{"formula": "ruthenium tungsten oxide RuW3O8", "sg": "Immm", "xc": "r2SCAN", "remark": "doubtful: the cell and its end members may not have kept one structure", "energy relative to the composition-weighted average of RuO2 and WO2 in their P42/mnm forms [meV/atom]": -81.66}